Calculated properties

* PaS2I (Pmmn): r2SCAN+rVV10 F_vib including zero-point energy at 50 K 30 meV/atom, F_vib including zero-point energy at 100 K 25 meV/atom, F_vib including zero-point energy at 200 K 3 meV/atom, F_vib including zero-point energy at 298 K -30 meV/atom, F_vib including zero-point energy at 600 K -172 meV/atom, F_vib including zero-point energy at 1000 K -420 meV/atom
* HfBa4O6 (R-3c): r²SCAN F_vib including zero-point energy at 50 K 42 meV/atom, F_vib including zero-point energy at 100 K 38 meV/atom, F_vib including zero-point energy at 200 K 21 meV/atom, F_vib including zero-point energy at 298 K -5 meV/atom, F_vib including zero-point energy at 600 K -127 meV/atom, F_vib including zero-point energy at 1000 K -346 meV/atom
* Fe11O12 (P-1): r2SCAN+U F_vib including zero-point energy at 50 K 56 meV/atom, F_vib including zero-point energy at 100 K 54 meV/atom, F_vib including zero-point energy at 200 K 45 meV/atom, F_vib including zero-point energy at 298 K 28 meV/atom, F_vib including zero-point energy at 600 K -64 meV/atom, F_vib including zero-point energy at 1000 K -243 meV/atom
* BaIn2(P2O7)2 (C2/c): r²SCAN F_vib including zero-point energy at 50 K 90 meV/atom, F_vib including zero-point energy at 100 K 88 meV/atom, F_vib including zero-point energy at 200 K 79 meV/atom, F_vib including zero-point energy at 298 K 64 meV/atom, F_vib including zero-point energy at 600 K -16 meV/atom, F_vib including zero-point energy at 1000 K -172 meV/atom
* Sr8N4S (F-43m): r2SCAN+rVV10 F_vib including zero-point energy at 50 K 33 meV/atom, F_vib including zero-point energy at 100 K 29 meV/atom, F_vib including zero-point energy at 200 K 10 meV/atom, F_vib including zero-point energy at 298 K -20 meV/atom, F_vib including zero-point energy at 600 K -154 meV/atom, F_vib including zero-point energy at 1000 K -390 meV/atom
* SnRh (P2_13): r²SCAN F_vib including zero-point energy at 50 K 26 meV/atom, F_vib including zero-point energy at 100 K 21 meV/atom, F_vib including zero-point energy at 200 K 0.0 meV/atom, F_vib including zero-point energy at 298 K -33 meV/atom, F_vib including zero-point energy at 600 K -178 meV/atom, F_vib including zero-point energy at 1000 K -429 meV/atom
* Sn2Cr3Se8 (C2/m): r²SCAN F_vib including zero-point energy at 50 K 27 meV/atom, F_vib including zero-point energy at 100 K 23 meV/atom, F_vib including zero-point energy at 200 K 2 meV/atom, F_vib including zero-point energy at 298 K -31 meV/atom, F_vib including zero-point energy at 600 K -173 meV/atom, F_vib including zero-point energy at 1000 K -421 meV/atom
* Ta2SrBaO7 (Immm): r²SCAN F_vib including zero-point energy at 50 K 59 meV/atom, F_vib including zero-point energy at 100 K 57 meV/atom, F_vib including zero-point energy at 200 K 45 meV/atom, F_vib including zero-point energy at 298 K 25 meV/atom, F_vib including zero-point energy at 600 K -73 meV/atom, F_vib including zero-point energy at 1000 K -260 meV/atom
* V2Ga4O9 (P-3c1): r2SCAN+U F_vib including zero-point energy at 50 K 70 meV/atom, F_vib including zero-point energy at 100 K 69 meV/atom, F_vib including zero-point energy at 200 K 62 meV/atom, F_vib including zero-point energy at 298 K 48 meV/atom, F_vib including zero-point energy at 600 K -30 meV/atom, F_vib including zero-point energy at 1000 K -188 meV/atom
* MoCs2BrCl5 (I4mm): r2SCAN+U+rVV10 F_vib including zero-point energy at 50 K 24 meV/atom, F_vib including zero-point energy at 100 K 17 meV/atom, F_vib including zero-point energy at 200 K -9 meV/atom, F_vib including zero-point energy at 298 K -47 meV/atom, F_vib including zero-point energy at 600 K -206 meV/atom, F_vib including zero-point energy at 1000 K -477 meV/atom
* Sn2Zn2As3N (C2): r²SCAN F_vib including zero-point energy at 50 K 36 meV/atom, F_vib including zero-point energy at 100 K 32 meV/atom, F_vib including zero-point energy at 200 K 13 meV/atom, F_vib including zero-point energy at 298 K -16 meV/atom, F_vib including zero-point energy at 600 K -146 meV/atom, F_vib including zero-point energy at 1000 K -377 meV/atom
* Y2SnSe4 (C2/m): r2SCAN+rVV10 F_vib including zero-point energy at 50 K 22 meV/atom, F_vib including zero-point energy at 100 K 16 meV/atom, F_vib including zero-point energy at 200 K -10 meV/atom, F_vib including zero-point energy at 298 K -48 meV/atom, F_vib including zero-point energy at 600 K -206 meV/atom, F_vib including zero-point energy at 1000 K -476 meV/atom